compound & symmetry & method & density [g/cm³] & energy above competing phases [meV/atom] & cohesive energy [eV/atom] \\
\hline
CuFeF7 & P-1 & r2SCAN & 3.91 & 46 & 3.54 \\